First-principles data

Calculations on orthorhombic ordered In₀.₄Ga₀.₆As₀.₄Sb₀.₆ in Imm2 with hybrid DFT (HSE06) yield a formation enthalpy of -0.27 eV/atom.

With hybrid DFT (HSE06), we obtain for CsRbS in R-3m a formation enthalpy of -1.07 eV/atom.

With DFT (r2SCAN), we obtain for orthorhombic ordered KSn₀.₅Ge₀.₅Te₂ in Fmm2 a formation enthalpy of -0.50 eV/atom.

Calculations on monoclinic K₂YBiTe₄ in P2/m with DFT (PBEsol) yield a formation enthalpy of -1.00 eV/atom.

Calculations on monoclinic ordered BeZn₀.₅Cd₀.₅Se₂ in Pc with DFT (PBEsol) yield a formation enthalpy of -0.69 eV/atom.

With DFT (r2SCAN), we obtain for WRu2Ni in I4/mmm a formation enthalpy of 0.04 eV/atom.

With rVV10, we obtain for TaMoSe3Te in P3m1 a formation enthalpy of -0.55 eV/atom.

Calculations on orthorhombic CaLa₂Al₂ in Cmmm with hybrid DFT (HSE06) (remark: doubtful: it includes the strain energy of another functional's geometry) yield a formation enthalpy of -0.33 eV/atom.

Calculations on tetragonal MoCu₂ in P4/mmm with rev-vdW-DF2 (remark: doubtful: it includes the strain energy of another functional's geometry) yield a formation enthalpy of 0.82 eV/atom.

With BLYP, we obtain for orthorhombic RbNbTe₃ in Cmc2₁ (remark: doubtful: it includes the strain energy of another functional's geometry) a formation enthalpy of -0.64 eV/atom.

With optB88-vdW, we obtain for AsScSeTe2 in R-3m (remark: doubtful: it includes the strain energy of another functional's geometry) a formation enthalpy of -0.73 eV/atom.

Calculations on stannite Cu₂ZnSiSe₄ with r2SCAN+rVV10 (remark: doubtful: it includes the strain energy of another functional's geometry) yield a formation enthalpy of -0.47 eV/atom.

Calculations on hexagonal Ca₃Si₅ in P6̄2m with DFT (r2SCAN) yield a formation enthalpy of -0.43 eV/atom.

With DFT (r2SCAN), we obtain for Ca2Cd2ZnTe5 in R3m a formation enthalpy of -0.94 eV/atom.

Calculations on Ba2AuSb in Amm2 with rVV10 (remark: doubtful: it includes the strain energy of another functional's geometry) yield a formation enthalpy of -0.94 eV/atom.

With hybrid DFT (HSE06), we obtain for YSc2AlN4 in R-3m a formation enthalpy of -1.70 eV/atom.

Calculations on tetragonal Y₃PdGa₂ in P4/mmm with TPSS (remark: doubtful: it includes the strain energy of another functional's geometry) yield a formation enthalpy of -0.72 eV/atom.

Calculations on tetragonal FrLiHgS₂ in I4̄m2 with DFT (PBEsol) yield a formation enthalpy of -0.92 eV/atom.

Calculations on TaAgPtZn in I-4m2 with hybrid DFT (HSE06) (remark: doubtful: it relaxed to a cell whose proportions differ from the given one's by over 8%) yield a formation enthalpy of -0.21 eV/atom.

Calculations on Cs2CaTe2 in Ibam with DFT (r2SCAN) yield a formation enthalpy of -1.50 eV/atom.

Calculations on SrCaO2 in P4/mmm (1 + 1 superlattice) with PBEsol+D3(BJ) (remark: doubtful: it includes the strain energy of another functional's geometry) yield a formation enthalpy of -2.99 eV/atom.

With rev-vdW-DF2, we obtain for orthorhombic In₂Al₂P₃N in Pmm2 (remark: doubtful: it includes the strain energy of another functional's geometry) a formation enthalpy of -0.36 eV/atom.

Calculations on Zr2Ir3Al2 in R-3m with r2SCAN+rVV10+SOC (remark: doubtful: it includes the strain energy of another functional's geometry) yield a formation enthalpy of -0.86 eV/atom.

With MACE-MPA-0 (machine-learned potential), we obtain for trigonal SrYZn₂Si₂ in P3̄m1 a formation enthalpy of -0.54 eV/atom.